{"compound": "Zn5S2Te3", "space_group": "R3m", "method": "Stillinger-Weber (force field)", "isotropic shear modulus μ (Hill approximation) [GPa]": 34.05, "VRH Young's modulus [GPa]": 90.53, "elastic tensor component C11 [GPa]": 160.6, "elastic tensor component C12 [GPa]": 78.60, "elastic tensor component C13 [GPa]": 54.59, "elastic tensor component C33 [GPa]": 116.8}
{"compound": "Hf2TiNb3N6", "space_group": "P3m1", "method": "PET-MAD-S 1.6 (machine-learned potential)", "isotropic shear modulus μ (Hill approximation) [GPa]": 186.7, "VRH Young's modulus [GPa]": 448.4, "elastic tensor component C11 [GPa]": 513.0, "elastic tensor component C12 [GPa]": 151.2, "elastic tensor component C13 [GPa]": 83.01, "elastic tensor component C33 [GPa]": 588.6}